Computed values

r²SCAN predicts that Pb on Mg's site in MgO (Fm-3m) (charge +2) has a Pb–O interatomic distance (6 closest O neighbours) of 2.14 angstrom and a spring constant along the Pb–O axis for each of the 6 nearest O atoms of 8.9 eV/Å².